Simulation summary

At the PBE level, D024 HfPd3(0001) (t_film = 20.9 Å) shows a workfunction of 4.8 eV.
At the LAK level, a neutral Zr-on-Hf antisite in Sr2HfZrO6 (P4/mbm) (40-atom cell, from the pure elements) (remark: doubtful: it includes the strain energy of another functional's geometry) shows a formation enthalpy of 0.6 eV.
At the PET-MAD-S 1.6 (machine-learned potential) level, B at the C position in CGeSi2 (No. 160) (1 of 16 replaced) shows a substitution energy E_sub of -1.1 eV.
At the SevenNet-0 (machine-learned potential) level, AgAl5Cu4 (No. 8) (remark: without LO-TO splitting) shows an ω_max(Γ) of 353 cm-1.
According to PET-OMat-S (machine-learned potential), MnNiTe2 (No. 166) has an incompressibility of 54 GPa.
According to PBE, NbW(1 0 0) (No. 67) (t_film = 9.7 Å) has a calculated Eg of 0.0 eV.
According to r²SCAN, LaO8Si2Ta (No. 119) has a lattice parameter a of 6.880 Å and a c-axis length of 5.985 Å.
At the r²SCAN level, a neutral Si vacancy (next to 1 Co and 3 Ni) in CoNiSi4 (Imma) (24-atom cell, from the pure elements) (remark: doubtful: it includes the strain energy of another functional's geometry) shows a formation enthalpy of 2.2 eV.
According to PBEsol, MoP3TaW (No. 156) has a lattice parameter a of 3.231 Å and a c-axis length of 9.687 Å.
According to LDA, Cs2Pd3Se4 (No. 69) has a calculated Eg of 0.9 eV.
According to LDA, rock-salt hafnium monocarbide (No. 225) has a DOS near EF (about ±0.2 eV) of 0.144 states/eV per atom.
According to HSE06, ordered MgS0.5Te0.5 (No. 156) has a calculated Eg of 2.4 eV.